DFT results

Crystal  Symmetry  Case  Functional  Remark  Result
silicon carbide  P6_3mc  B_{Si}, on the 2b lattice site, (x, y, z) = (1/3, 2/3, 0.06)  r2SCAN with HSE06 band edges  further charges may be stable  unpaired-electron count n_unp at a net charge of 0 1; unpaired-electron count n_unp at a net charge of -1 0.00
silver permanganate  P2_1/c  Ag_{i}  r2SCAN with HSE06 band edges  -  unpaired-electron count n_unp at a net charge of +1 0.00; unpaired-electron count n_unp at a net charge of 0 1
Cu3KTe2  C2/m  Zn_{Cu}, Wyckoff 4i, at 0.09 0 0.41 in direct coordinates  r2SCAN with HSE06 band edges  -  unpaired-electron count n_unp at a net charge of +1 0.00; unpaired-electron count n_unp at a net charge of 0 1; unpaired-electron count n_unp at a net charge of -1 0.00
ZrSi2O6  C2/c  F_{O}, at (0.14, 0.26, 0.21), Wyckoff 8f  r2SCAN with HSE06 band edges  further charges may be stable  unpaired-electron count n_unp at a net charge of +1 0.00; unpaired-electron count n_unp at a net charge of 0 1; unpaired-electron count n_unp at a net charge of -1 0.00
YBS3O12  C2/c  Y_{i}  r2SCAN with HSE06 band edges  -  unpaired-electron count n_unp at a net charge of +3 0.00; unpaired-electron count n_unp at a net charge of +1 0.00; unpaired-electron count n_unp at a net charge of -1 0.00; unpaired-electron count n_unp at a net charge of -2 1; unpaired-electron count n_unp at a net charge of -3 0.00
InBa3Se4Br  I4/mcm  Sn_{In}  r2SCAN+rVV10 with HSE06 band edges  -  unpaired-electron count n_unp at a net charge of +1 0.00; unpaired-electron count n_unp at a net charge of 0 1; unpaired-electron count n_unp at a net charge of -1 0.00
Ga5P3Se3  Pmm2  P_{Se}, Wyckoff position 2h (0.5, 0.34, 0.73)  r2SCAN with HSE06 band edges  further charges may be stable  unpaired-electron count n_unp at a net charge of 0 1; unpaired-electron count n_unp at a net charge of -1 0.00
zinc gallium selenide  P-42m  F_{Se}  r2SCAN with HSE06 band edges  -  unpaired-electron count n_unp at a net charge of +1 0.00; unpaired-electron count n_unp at a net charge of 0 1; unpaired-electron count n_unp at a net charge of -1 0.00